Simulation summary

Q: What does r2SCAN+rVV10 give for V2O5 (space group C2/m)?
A: The calculated band gap is 2.32 eV.
When V2O5 (Pmmn) is measured, the band gap is 2.2 eV.

Task: estimate the HSE06 result for In1 K1 Sb4 (space group Fdd2).
Answer: calculated band gap 0.56 eV

Q: What does HSE06 give for Ba1 Ce1 P2 (space group R-3m)?
A: The calculated band gap is 1.04 eV.

Q: What does HSE06 give for Bi2 Ge1 O12 Pd1 Sb2 (space group P312)?
A: The calculated band gap is 2.48 eV.

Q: What does HSE06 give for C1 N1 Th1 (space group C2/m)?
A: The calculated band gap is 2.39 eV.

Task: estimate the r²SCAN result for Li1 Mn2 Te3 (space group P6_322).
Answer: calculated band gap 0.00 eV

Q: What does HSE06 give for K3Bi3Ti4V2O18 (space group P2)?
A: The calculated band gap is 3.46 eV.

Q: What does r²SCAN give for ordered Mg0.5Cd0.5 (space group P-6m2) (NSP calculation)?
A: The calculated band gap is 0.00 eV.